First-principles data

an O vacancy near the interface of orthorhombic Hf0.5Zr0.5O2(100) on amorphous Al2O3, 0.7 Å into the amorphous Al2O3 from interface 1, at a site bonded to 2 Al + 1 Hf
functional: HISS
remark: one site in one model; shallow levels aren't counted; a lower structure may be missing
thermodynamically stable charge state at E_F = E_VBM of orthorhombic Hf₀.₅Zr₀.₅O₂: 2 e
stable charge state with the Fermi level at the CBM of orthorhombic Hf₀.₅Zr₀.₅O₂: 0.00 e

hydrogen at an interstitial site near the junction of orthorhombic-phase Hf₀.₅Zr₀.₅O₂(100) and amorphous SiO₂, amorphous SiO₂ layer, 6.4 Å away from interface 1, bonded to 1 oxygen when the charge is +1 and to 1 silicon when it is -1
functional: TASK
remark: one site in one model; shallow levels aren't counted; its depth differs with its charge
thermodynamically stable charge state at E_F = E_VBM of orthorhombic Hf₀.₅Zr₀.₅O₂: 1 e
stable charge state with the Fermi level at the CBM of orthorhombic Hf₀.₅Zr₀.₅O₂: -1 e